First-principles data

DFT-PBEsol predicts that GaAl6As5Sb2 [R3m] (-1.6% biaxial strain in the (0001) plane) has an εzz (z normal to the (0001) plane) of 0.872 %.
DFT-PBE predicts that ordered Sn0.125Si0.875C [R3m, rhombohedral] (-1% (0001) biaxial strain) has an εzz (z normal to the (0001) plane) of 0.218 %.
DFT-PBEsol predicts that RuCoNi [P3m1] (+1% biaxial strain in the (0001) plane) has an εzz (z normal to the (0001) plane) of -0.564 %.
DFT-PBEsol predicts that LaNi3 [R-3m, rhombohedral] (-0.5% (0001) biaxial strain) has an εzz (z normal to the (0001) plane) of 0.447 %.
DFT (LDA) gives ordered In0.5Al0.5P0.5Sb0.5 [R3m, rhombohedral] (-1% (0001) biaxial strain) an εzz (z normal to the (0001) plane) of 0.625 %.
DFT-PBEsol predicts that Zn2Sn3O8 [P63mc, hexagonal] (-3% (0001) biaxial strain) has an εzz (z normal to the (0001) plane) of 3.533 %.
DFT-PBEsol predicts that ZnS [P3m1, trigonal] (-2% (0001) biaxial strain) has an εzz (z normal to the (0001) plane) of 1.320 %.
DFT-PBE gives ordered Sc0.8In0.2N [R-3m, rhombohedral] (-0.8% (0001) biaxial strain) an εzz (z normal to the (0001) plane) of 0.369 %.
DFT (r2SCAN) predicts that GaAl2As3 [P3m1, trigonal] (+1.5% (0001) biaxial strain) has an εzz (z normal to the (0001) plane) of -0.675 %.
DFT (LDA) gives Y2Sc5N7 [R-3m, rhombohedral] (+2% (0001) biaxial strain) an εzz (z normal to the (0001) plane) of -1.016 %.
DFT-PBEsol gives CoZn5O6 [P3m1, trigonal] (+1% (0001) biaxial strain) an εzz (z normal to the (0001) plane) of -1.030 %.
DFT-PBE gives ZnGePAs [R3m] (-1% biaxial strain in the (0001) plane) an εzz (z normal to the (0001) plane) of 0.544 %.
rev-vdW-DF2 predicts that Si3C2 [R3m, rhombohedral] (-4.5% (0001) biaxial strain) has an εzz (z normal to the (0001) plane) of 2.370 %.
DFT-PBEsol predicts that ScInO3 [R32, rhombohedral] (+2% (0001) biaxial strain) has an εzz (z normal to the (0001) plane) of -2.022 %.
rev-vdW-DF2 predicts that ordered W0.75Mo0.25Te2 [P-6m2, hexagonal] (+1.5% (0001) biaxial strain) has an εzz (z normal to the (0001) plane) of -0.748 %.
PBE+D3(BJ) predicts that BiSbSeTe2 [R3m, rhombohedral] (+1.5% (0001) biaxial strain) has an εzz (z normal to the (0001) plane) of -1.640 %.
DFT (r2SCAN) predicts that NbMo3C2N2 [P3m1] (+2.4% biaxial strain in the (0001) plane) has an εzz (z normal to the (0001) plane) of -1.201 %.
DFT-PBEsol predicts that Ti3W3Ru7 [R3m, rhombohedral] (-1.2% (0001) biaxial strain) has an εzz (z normal to the (0001) plane) of 1.096 %.
DFT-PBE gives CoCu5Sn6 [R-3, rhombohedral] (-1.5% (0001) biaxial strain) an εzz (z normal to the (0001) plane) of 1.295 %.
DFT-PBEsol predicts that W2Mo [P-3m1, trigonal] (+1.5% (0001) biaxial strain) has an εzz (z normal to the (0001) plane) of -1.183 %.
DFT-PBE gives Ti2NbN3 [P-3m1, trigonal] (-1.5% (0001) biaxial strain) an εzz (z normal to the (0001) plane) of 1.394 %.
DFT (r2SCAN) gives ordered Ge0.625Si0.375 [P3m1, trigonal] (+1.2% (0001) biaxial strain) an εzz (z normal to the (0001) plane) of -0.342 %.
DFT-PBE predicts that IrAl5Cu [P-6m2] (+3% biaxial strain in the (0001) plane) has an εzz (z normal to the (0001) plane) of -2.913 %.
DFT-PBEsol gives CuInSe2 [P3m1, trigonal] (+1% (0001) biaxial strain) an εzz (z normal to the (0001) plane) of -0.631 %.